With HSE06, we obtain for a Ga dangling bond (backed by three N) with added NH2 near the interface of Al2SiO5 on GaN(0001) (0.8 Å from the Al2SiO5/Ga-face GaN(0001) interface (interface 1), on the GaN side) (remark: one site in one model; the site was built around H, so may be tight; a lower structure may be missing; the passivant also bonds to other atoms; its depth differs with its charge; not checked against measurements) a passivation reaction energy (negative if exothermic) exchanging atoms with N2 molecules and H2 molecules (Fermi level at mid-gap of GaN) of 0.06 eV and a passivation reaction energy (negative if exothermic) from NH3, releasing 1/2 H2 (Fermi level at mid-gap of GaN) of 1.17 eV.

Calculations on V_O with NH added, near the amorphous HfO2/amorphous In2O3 interface (2.0 Å into the a-HfO2 from interface 1) with HISS (remark: one site in one model; a lower state of another sort isn't counted; a lower structure may be missing; the passivant doesn't stay bonded at the defect; the defect moves or rebonds away from this site; a nearby site is lower; not checked against measurements) yield a passivation reaction energy (negative if exothermic) exchanging atoms with N2 molecules and H2 molecules (Fermi level at mid-gap of amorphous In2O3) of -1.34 eV and a passivation reaction energy (negative if exothermic) from NH3, releasing H2 (Fermi level at mid-gap of amorphous In2O3) of -0.12 eV.